First-principles data

Fr2RbH3 (#139) (-3% (100) biaxial strain, out-of-plane dimension fixed) was studied in HSEsol+SOC, where its calculated electronic band gap equals 2.78 eV.

Within PET-OMAD-S (machine-learned potential), RbBC (#194) is found to have a lowest optical phonon frequency at Γ (imaginary shown as negative) of 78.27 1/cm.

Within SevenNet-0 (machine-learned potential), Cd4Hg2S3TeSe2 (#8) ((001)-plane biaxial strain: -3.6%) (remark: without LO-TO splitting) is found to have a highest phonon wavenumber at q = 0 (without LO–TO splitting) of 275 1/cm.

Within PET-OMat-S (machine-learned potential), Cd3HgTe4 (#160) (ε_[1-100] = +1.5%, uniaxial) is found to have a lowest optical phonon frequency at Γ (imaginary shown as negative) of 19.93 1/cm.

Sc3In2GaN6 (#164) was studied in r2SCAN meta-GGA (remark: without LO-TO splitting), where its highest phonon wavenumber at q = 0 (without LO–TO splitting) equals 647 1/cm.

Within PET-OMAD-S (machine-learned potential), Ga4AlBN6 (#146) (at p = 8 GPa) is found to have a lowest optical phonon frequency at Γ (imaginary shown as negative) of 156.2 1/cm.

Within TASK, InAlS3 (#161) (ε_[0001] = -3%, uniaxial) is found to have a calculated electronic band gap of 3.13 eV.

MnFe (#187) was studied in OFR2, where its V/N equals 10.0 Å3/atom.

Within r2SCAN meta-GGA, Al4AsBi3 (P-43m) is found to have a lowest optical phonon frequency at Γ (imaginary shown as negative) of 50.61 1/cm.

Within SCAN+rVV10, PdO2 (Pa-3) is found to have a D(E) averaged from about 0.4 eV below to about 0.4 eV above EF of 0.676 states/eV per atom.

Ti2PdN (#160) was studied in r2SCAN meta-GGA, where its ΔEf equals -1.24 eV/atom.

ZrNbTa2Ge2 (#99) was studied in r2SCAN meta-GGA, where its D(E) averaged from about 0.2 eV below to about 0.2 eV above EF equals 0.404 states/eV per atom, its free-carrier plasma energy averaged over all directions equals 4.146 eV, its ωp (basal plane) equals 4.692 eV, its intraband plasma frequency ωp (E ∥ c) equals 2.748 eV, its product of resistivity and electron mean free path, averaged over directions equals 17.32 10⁻¹⁶ Ω m² and its ρλ figure of merit for basal-plane transport equals 14.56 10⁻¹⁶ Ω m².

In2Sc2Zr (#139) was studied in SevenNet-l3i5 (machine-learned potential), where its ΔEf equals -0.17 eV/atom.

CaGaAlS4 (#63) was studied in r2SCAN meta-GGA, where its me* equals 0.49 m_0.

Within r2SCAN meta-GGA, RaSrPd2O6 (#156) is found to have a static relative permittivity of 15.3.

Within DFT (PBEsol), Cs2PtP2 (#63) is found to have a calculated electronic band gap of 0.63 eV.

Within HSE06 hybrid DFT, BaIr (#166) is found to have a D(E) averaged from about 0.2 eV below to about 0.2 eV above EF of 1.104 states/eV per atom and an avg. Fermi velocity vF of 3.555 10⁵ m/s.

YBrCl2 (#1) was studied in PET-OMat-S+D3(BJ) (machine-learned potential), where its ΔEf equals -2.46 eV/atom.

Al5P3Sb2 (R3m) was studied in r²SCAN+D3(BJ), where its lowest optical phonon frequency at Γ (imaginary shown as negative) equals 43.91 1/cm.

Within r2SCAN meta-GGA, BaTaRuAs2 (#119) is found to have a product of resistivity and electron mean free path along the c direction of 95.27 10⁻¹⁶ Ω m².

Within AM05, MgCd4Te5 (I-4m2) is found to have a ΔEf of -0.45 eV/atom.

Within HSE06 hybrid DFT, Cd2Hg3S3Se2 (#44) ((001)-plane biaxial strain: +2.4%) is found to have a calculated electronic band gap of 0.65 eV.

Within OFR2, YNi4Sn (#65) is found to have a D(E) averaged from about 0.2 eV below to about 0.2 eV above EF of 0.773 states/eV per atom.

ZrFe4Pd (#216) was studied in DFT (PBEsol), where its C44 equals 110.3 GPa, its maximum local spin moment equals 1.965 μB, its VRH Poisson's ratio equals 0.273, its speed of sound (longitudinal, polycrystalline) equals 5.845 km/s, its vt (polycrystal) equals 3.267 km/s and its Debye temperature from elastic constants equals 460.8 K.

ZrIrCu (#63) was studied in DFT (PBEsol), where its D(E) averaged from about 0.2 eV below to about 0.2 eV above EF equals 0.581 states/eV per atom.

LaPt2Zn3 (#191) was studied in r2SCAN meta-GGA, where its electron-phonon resistivity at 300 K equals 12.8 micro-ohm cm.

SrMg2Pb2 (#139) was studied in DFT (PBEsol) (remark: doubtful), where its D(E) averaged from about 0.2 eV below to about 0.2 eV above EF equals 0.436 states/eV per atom.

PbSi3CGe3 (#25) was studied in PET-MAD-S 1.6 (machine-learned potential), where its V/N equals 20.4 Å3/atom.

Within HSE06 hybrid DFT, Pt4AgTiCu4 (#47) (at p = 20 GPa) is found to have a V/N of 12.9 Å3/atom.

In3Al4P4As3 (R3m) (at 1 GPa) was studied in PET-OMat-S (machine-learned potential), where its V/N equals 23.9 Å3/atom.

Within PBEsol+SOC, HfNbFe (Imma) (on the lattice of TaNbFe) is found to have a D(E) averaged from about 0.2 eV below to about 0.2 eV above EF of 0.817 states/eV per atom.

Within PET-OMAD-S (machine-learned potential), MgCd2HgS4 (I-42m) is found to have a V/N of 24.3 Å3/atom.